Computed values

- Rb₂SrGe₄ (R3m), temperature: 900, doping: 19: scattering in proportion to the density of states in r2SCAN with spin-orbit coupling n-type Seebeck coefficient S (10¹⁹ cm⁻³, 900 K, DOS-proportional scattering) -381 μV K⁻¹, Seebeck coefficient at 900 K and a hole concentration of 10¹⁹ cm⁻³ (scattering rate proportional to the DOS) 565 μV K⁻¹